* intermetallic CoFe3 [P4/mmm], +1.5% biaxial strain in the (001) plane: DFT (PBEsol) near-Fermi-level density of states (DOS, window half-width ≈ 0.2 eV) 0.625 states/eV per atom, average vF 3.294 10⁵ m/s, spin polarization P close to the Fermi level -6.67 %, maximum local spin moment 2.552 μ_B, mean in-plane stress σ∥ (positive = tensile) 3.913 GPa
* Pb2Bi2Se5 (lead bismuth selenide) [P-3m1]: GFN1-xTB (tight binding) volume 25.9 Å^3/atom
* Cr4Al13As4 (chromium aluminum arsenide) [F-43m]: DFT (PBE) magnetic moment per atom 0.00 μB per atom
* MnFeP2S6, sheet: DFT (PBEsol) maximum local spin moment 3.979 μ_B
* PbB2GeO6 [R-3]: DFT (PBE) volume 11.4 Å^3/atom
* ordered Ga0.5Al0.5N [P3m1]: PBE0 computed Eg 4.92 eV
* VReS2Te2 [P-6m2]: DFT-LDA near-Fermi-level density of states (DOS, window half-width ≈ 0.2 eV) 0.510 states/eV per atom
* anatase TiO2 [I41/amd], at 3 GPa: DFT (PBEsol) static relative permittivity 45.3 [expt.: TiO2 (anatase, I41/amd) at ambient pressure: static permittivity 31 (average over directions)]